At the r2SCAN level, an In atom (neighbours O at 2.06, 2.06, 2.07 and 2.07 Å; nearest metal Ga at 3.18 Å; 4.78 Å from the defect) at an O vacancy (charge +1; the missing O was bonded to 1 In, 1 Ga and 1 Zn; nearest metals Ga at 1.9 Å, Zn at 2.3 Å, In at 2.6 Å, Zn at 3.0 Å and In at 3.5 Å) in amorphous In-Ga-Zn oxide (In:Ga:Zn = 4:2:3) (remark: a learned potential made the glass; it may ionize in a larger cell; this form is never the stable one in HSE06) shows a net s spin on the atom (in its PAW sphere) of 0.005 electrons, a net p spin on the atom (in its PAW sphere) of 0.001 electrons and a net d spin on the atom (in its PAW sphere) of 0.000 electrons.
At the HSE06 on r²SCAN geometries level, an O atom (neighbours In at 2.07 Å (which has 5 O), In at 2.07 Å (4 O), In at 2.25 Å (5 O); 2.17 Å from the defect) at an O vacancy holding one H (charge 0; as H on metal; the missing O was bonded to 4 In; nearest metals In at 2.0 Å, In at 2.2 Å, In at 2.2 Å, In at 2.7 Å and Zn at 3.6 Å) in amorphous In-Zn oxide (In:Zn = 2:1) (remark: a learned potential made the glass; it may ionize in a larger cell; this form is never the stable one in HSE06) shows a net s spin on the atom (in its PAW sphere) of 0.008 electrons and a net p spin on the atom (in its PAW sphere) of 0.072 electrons.
At the LAK on r²SCAN geometries level, a Ga atom (neighbours O at 1.88, 1.90 and 1.90 Å; nearest metal Ga at 2.83 Å; 1.98 Å from the defect) with the most spin in its sphere at an O vacancy (charge +1; the missing O was bonded to 3 Ga; nearest metals Ga at 2.0 Å, Ga at 2.4 Å, Ga at 2.5 Å, Ga at 3.1 Å and Zn at 3.5 Å) in amorphous Ga-Zn oxide (Ga:Zn = 5:1) (remark: a learned potential made the glass; this form is never the stable one in HSE06) shows a net s spin on the atom (in its PAW sphere) of 0.200 electrons, a net p spin on the atom (in its PAW sphere) of 0.132 electrons and a net d spin on the atom (in its PAW sphere) of -0.001 electrons.
At the HSE06 on r²SCAN geometries level, a Ga atom (neighbours O at 1.83, 1.87, 1.89 and 1.91 Å; nearest metal Ga at 3.08 Å; 4.4 Å from the defect) at an O vacancy holding one H (charge 0; as H on metal; the missing O was bonded to 1 Ga and 3 Zn; nearest metals Zn at 1.7 Å, Zn at 2.0 Å, Ga at 2.2 Å, Zn at 2.7 Å and Ga at 3.3 Å) in amorphous gallium zinc oxide with an atomic Ga:Zn ratio of 1:1 (remark: a learned potential made the glass; this form is never the stable one in HSE06) shows a net s spin on the atom (in its PAW sphere) of 0.001 electrons, a net p spin on the atom (in its PAW sphere) of 0.001 electrons and a net d spin on the atom (in its PAW sphere) of 0.000 electrons.
According to LAK on r²SCAN geometries, an In atom (neighbours O at 2.08, 2.11, 2.13 and 2.16 Å; nearest metal Zn at 3.13 Å; 2.22 Å from the defect) with the most spin in its sphere at an O vacancy (charge +1; the missing O was bonded to 3 In and 1 Ga; nearest metals Ga at 1.7 Å, In at 2.2 Å, In at 2.5 Å, In at 2.9 Å and In at 3.4 Å) in amorphous In-Ga-Zn oxide (In:Ga:Zn = 3:1:1) (remark: a learned potential made the glass; this form is never the stable one in HSE06) has a net s spin on the atom (in its PAW sphere) of 0.067 electrons, a net p spin on the atom (in its PAW sphere) of 0.064 electrons and a net d spin on the atom (in its PAW sphere) of 0.009 electrons.
According to r2SCAN, an In atom (neighbours O at 2.09, 2.15, 2.55 and 2.64 Å; nearest metal In at 3.14 Å; 2.6 Å from the defect) with the most spin in its sphere at an O vacancy holding one H (charge 0; as H on metal; the missing O was bonded to 1 In and 2 Zn; nearest metals Zn at 1.8 Å, Zn at 1.8 Å, In at 2.6 Å, Ga at 3.3 Å and Ga at 3.7 Å) in amorphous 1:2:1 indium-gallium-zinc oxide (remark: a learned potential made the glass; this form is never the stable one in HSE06) has a net s spin on the atom (in its PAW sphere) of 0.247 electrons, a net p spin on the atom (in its PAW sphere) of 0.072 electrons and a net d spin on the atom (in its PAW sphere) of -0.002 electrons.
At the r2SCAN level, an In atom (neighbours O at 2.10, 2.11, 2.12, 2.16 and 2.20 Å; nearest metal Zn at 3.03 Å; 5.16 Å from the defect) at an O vacancy (charge +1; the missing O was bonded to 1 In, 1 Ga and 2 Zn; nearest metals Ga at 1.8 Å, Zn at 2.0 Å, In at 2.5 Å, Zn at 2.6 Å and Ga at 3.2 Å) in amorphous In-Ga-Zn oxide (In:Ga:Zn = 1:1:4) (remark: a learned potential made the glass; this form is never the stable one in HSE06) shows a net s spin on the atom (in its PAW sphere) of 0.001 electrons, a net p spin on the atom (in its PAW sphere) of 0.001 electrons and a net d spin on the atom (in its PAW sphere) of 0.001 electrons.
According to LAK on r²SCAN geometries, an O atom (neighbours Ga at 1.84 Å (which has 4 O), Zn at 1.96 Å (4 O), In at 2.15 Å (4 O); 2.68 Å from the defect) at an O vacancy (charge +1; the missing O was bonded to 2 In and 1 Ga; nearest metals In at 1.1 Å, In at 2.4 Å, Ga at 2.9 Å, Ga at 3.3 Å and Zn at 3.7 Å) in a-InGaZnO4 obtained at a quenching rate of 270 K ps⁻¹ (remark: a learned potential made the glass; the structure isn't a minimum in HSE06; this form is never the stable one in HSE06) has a net s spin on the atom (in its PAW sphere) of 0.009 electrons and a net p spin on the atom (in its PAW sphere) of 0.069 electrons.
At the r2SCAN level, an In atom (neighbours O at 2.10, 2.11, 2.16, 2.17 and 2.21 Å; nearest metal Zn at 3.37 Å; 5.11 Å from the defect) at an O vacancy (charge +1; the missing O was bonded to 3 In; nearest metals In at 2.1 Å, In at 2.2 Å, In at 2.3 Å, Ga at 3.0 Å and Ga at 3.4 Å) in amorphous 3:2:1 indium-gallium-zinc oxide (remark: a learned potential made the glass; it may ionize in a larger cell; this form is never the stable one in HSE06) shows a net s spin on the atom (in its PAW sphere) of 0.004 electrons, a net p spin on the atom (in its PAW sphere) of 0.001 electrons and a net d spin on the atom (in its PAW sphere) of 0.000 electrons.
According to HSE06 on r²SCAN geometries, a Zn atom (neighbours O at 1.95, 1.96, 1.96 and 2.13 Å; nearest metal Ga at 2.88 Å; 3.63 Å from the defect) at an O vacancy (charge +1; the missing O was bonded to 1 In, 2 Ga and 1 Zn; nearest metals Ga at 1.7 Å, Zn at 1.9 Å, In at 2.5 Å, Ga at 2.7 Å and Ga at 3.0 Å) in amorphous In-Ga-Zn oxide (In:Ga:Zn = 1:3:6) (remark: a learned potential made the glass; it may ionize in a larger cell; this form is never the stable one in HSE06) has a net s spin on the atom (in its PAW sphere) of 0.007 electrons, a net p spin on the atom (in its PAW sphere) of 0.003 electrons and a net d spin on the atom (in its PAW sphere) of 0.000 electrons.
According to HSE06 on r²SCAN geometries, an O atom (neighbours Zn at 1.93 Å (which has 3 O), Zn at 1.94 Å (4 O), Zn at 2.04 Å (4 O), Zn at 2.10 Å (4 O); 2.91 Å from the defect) at an O vacancy (charge +1; the missing O was bonded to 4 Zn; nearest metals Zn at 1.5 Å, Zn at 2.0 Å, Zn at 2.0 Å, Zn at 2.9 Å and Zn at 3.5 Å) in amorphous gallium zinc oxide with an atomic Ga:Zn ratio of 1:5 (remark: a learned potential made the glass; this form is never the stable one in HSE06) has a net s spin on the atom (in its PAW sphere) of 0.004 electrons and a net p spin on the atom (in its PAW sphere) of 0.047 electrons.
According to LAK on r²SCAN geometries, a Zn atom (neighbours O at 1.91, 1.94, 2.03 and 2.03 Å; nearest metal Zn at 2.95 Å; 5.06 Å from the defect) at an O vacancy holding one H (charge 0; as H on metal; the missing O was bonded to 1 Ga and 2 Zn; nearest metals Zn at 1.4 Å, Zn at 2.0 Å, Ga at 2.6 Å, Ga at 3.2 Å and Zn at 3.5 Å) in amorphous Ga-Zn oxide (Ga:Zn = 1:2) (remark: a learned potential made the glass; this form is never the stable one in HSE06) has a net s spin on the atom (in its PAW sphere) of 0.002 electrons, a net p spin on the atom (in its PAW sphere) of 0.003 electrons and a net d spin on the atom (in its PAW sphere) of 0.003 electrons.
According to r2SCAN, an O atom (neighbours Ga at 1.87 Å (which has 4 O), Ga at 2.00 Å (4 O), In at 2.32 Å (6 O), In at 2.39 Å (5 O); 2.94 Å from the defect) at an O vacancy (charge +1; the missing O was bonded to 1 In and 2 Ga; nearest metals In at 2.0 Å, Ga at 2.0 Å, Ga at 3.1 Å, Ga at 3.1 Å and Ga at 3.5 Å) in amorphous indium gallium oxide with an atomic In:Ga ratio of 1:5 (remark: a learned potential made the glass; this form is never the stable one in HSE06) has a net s spin on the atom (in its PAW sphere) of 0.010 electrons and a net p spin on the atom (in its PAW sphere) of 0.054 electrons.
According to HSE06 on r²SCAN geometries, an In atom (neighbours O at 2.10, 2.10, 2.12, 2.14 and 2.17 Å; nearest metal Ga at 3.26 Å; 4.43 Å from the defect) at an O vacancy (charge +1; the missing O was bonded to 3 Ga and 1 Zn; nearest metals Ga at 1.7 Å, Ga at 2.0 Å, Ga at 2.4 Å, Zn at 2.6 Å and Ga at 3.6 Å) in amorphous 1:4:1 indium-gallium-zinc oxide (remark: a learned potential made the glass; this form is never the stable one in HSE06) has a net s spin on the atom (in its PAW sphere) of 0.003 electrons, a net p spin on the atom (in its PAW sphere) of 0.001 electrons and a net d spin on the atom (in its PAW sphere) of 0.001 electrons.
At the HSE06 on r²SCAN geometries level, an H atom (neighbours Ga at 1.79 Å (which has 4 O); nearest O at 1.94 and 2.21 Å) at interstitial H (charge 0; as H on metal; nearest metals Ga at 1.8 Å, Ga at 2.5 Å, Ga at 2.5 Å, Ga at 2.8 Å and Ga at 3.0 Å) in amorphous Ga2O3 (remark: a learned potential made the glass; this form is never the stable one in HSE06) shows a net s spin on the atom (in its PAW sphere) of 0.244 electrons.
At the HSE06 on r²SCAN geometries level, an In atom (neighbours O at 2.09, 2.11, 2.15, 2.15 and 2.31 Å; nearest metal In at 3.09 Å; 2.41 Å from the defect) at an O vacancy (charge +1; the missing O was bonded to 3 In; nearest metals In at 2.3 Å, In at 2.4 Å, In at 2.8 Å, In at 3.0 Å and In at 3.2 Å) in amorphous indium zinc oxide with an atomic In:Zn ratio of 5:1 (remark: a learned potential made the glass; it may ionize in a larger cell; this form is never the stable one in HSE06) shows a net s spin on the atom (in its PAW sphere) of 0.009 electrons, a net p spin on the atom (in its PAW sphere) of 0.006 electrons and a net d spin on the atom (in its PAW sphere) of 0.004 electrons.
According to LAK on r²SCAN geometries, an O atom (neighbours Ga at 1.86 Å (which has 4 O), Zn at 2.14 Å (5 O), In at 2.24 Å (5 O), In at 2.27 Å (5 O); 3.03 Å from the defect) at an O vacancy (charge +1; the missing O was bonded to 3 In; nearest metals In at 1.8 Å, In at 2.3 Å, In at 2.7 Å, In at 3.8 Å and In at 3.9 Å) in amorphous In-Ga-Zn oxide (In:Ga:Zn = 4:1:1) (remark: a learned potential made the glass; it may ionize in a larger cell; this form is never the stable one in HSE06) has a net s spin on the atom (in its PAW sphere) of 0.009 electrons and a net p spin on the atom (in its PAW sphere) of 0.056 electrons.
According to LAK on r²SCAN geometries, an O atom (neighbours In at 2.11 Å (which has 5 O), Zn at 2.12 Å (4 O), In at 2.17 Å (5 O), In at 2.20 Å (6 O); 2.89 Å from the defect) at an O vacancy (charge +1; the missing O was bonded to 2 In and 2 Zn; nearest metals In at 2.0 Å, Zn at 2.4 Å, In at 2.5 Å, Zn at 2.7 Å and Zn at 2.8 Å) in amorphous indium zinc oxide with an atomic In:Zn ratio of 1:3 (remark: a learned potential made the glass; it may ionize in a larger cell; this form is never the stable one in HSE06) has a net s spin on the atom (in its PAW sphere) of 0.007 electrons and a net p spin on the atom (in its PAW sphere) of 0.054 electrons.
According to HSE06 on r²SCAN geometries, an O atom (neighbours Ga at 1.84 Å (which has 4 O), Ga at 1.85 Å (3 O), Zn at 1.97 Å (4 O); 2.59 Å from the defect) at an O vacancy (charge +1; the missing O was bonded to 2 Ga and 1 Zn; nearest metals Ga at 1.8 Å, Zn at 2.4 Å, Ga at 3.0 Å, Ga at 3.1 Å and Ga at 3.2 Å) in amorphous gallium zinc oxide with an atomic Ga:Zn ratio of 2:1 (remark: a learned potential made the glass; this form is never the stable one in HSE06) has a net s spin on the atom (in its PAW sphere) of 0.007 electrons and a net p spin on the atom (in its PAW sphere) of 0.057 electrons.
At the LAK on r²SCAN geometries level, an In atom (neighbours O at 2.06, 2.12, 2.14 and 2.37 Å; nearest metal Zn at 2.80 Å; 1.93 Å from the defect) with the most spin in its sphere at an O vacancy holding one H (charge 0; as H on metal; the missing O was bonded to 2 Ga and 1 Zn; nearest metals In at 1.9 Å, Zn at 2.2 Å, Ga at 2.7 Å, In at 3.0 Å and Ga at 3.1 Å) in amorphous 1:1:2 indium-gallium-zinc oxide (remark: a learned potential made the glass; it may ionize in a larger cell; this form is never the stable one in HSE06) shows a net s spin on the atom (in its PAW sphere) of 0.135 electrons, a net p spin on the atom (in its PAW sphere) of 0.081 electrons and a net d spin on the atom (in its PAW sphere) of 0.004 electrons.
At the r2SCAN level, a Ga atom (neighbours O at 1.82, 1.85 and 1.86 Å; nearest metal Ga at 3.04 Å; 1.83 Å from the defect) with the most spin in its sphere at an O vacancy holding one H (charge 0; as H on metal; the missing O was bonded to 1 Ga and 3 Zn; nearest metals Zn at 1.4 Å, Ga at 1.8 Å, Ga at 3.2 Å, Zn at 3.4 Å and Ga at 3.6 Å) in amorphous In-Ga-Zn oxide (In:Ga:Zn = 1:3:2) (remark: a learned potential made the glass; this form is never the stable one in HSE06) shows a net s spin on the atom (in its PAW sphere) of 0.083 electrons, a net p spin on the atom (in its PAW sphere) of 0.103 electrons and a net d spin on the atom (in its PAW sphere) of 0.007 electrons.
At the HSE06 on r²SCAN geometries level, an In atom (neighbours O at 2.09, 2.10, 2.12, 2.21 and 2.31 Å; nearest metal Ga at 3.13 Å; 2.37 Å from the defect) at an O vacancy (charge +1; the missing O was bonded to 2 In and 2 Ga; nearest metals In at 2.0 Å, In at 2.4 Å, Ga at 2.4 Å, Ga at 2.7 Å and Zn at 3.1 Å) in amorphous 2:3:1 indium-gallium-zinc oxide (remark: a learned potential made the glass; it may ionize in a larger cell; this form is never the stable one in HSE06) shows a net s spin on the atom (in its PAW sphere) of 0.015 electrons, a net p spin on the atom (in its PAW sphere) of 0.010 electrons and a net d spin on the atom (in its PAW sphere) of 0.005 electrons.